We ran r2SCAN+rVV10 on the reaction Ru(dmbd)(CO)3 → RuC9H10O3* (in which the surface's O-H bond parts; Ru(dmbd)(CO)3 = tricarbonyl(2,3-dimethylbutadiene)ruthenium) on hydroxylated m-HfO₂(1̄11) (2.3 terminal OH/nm², 2.3 bridging OH/nm²) (1.31 nm² supercell) (remark: not checked against measurements) and found that its reaction energy (from the separated reactants to the adsorbed products) is -1.12 eV.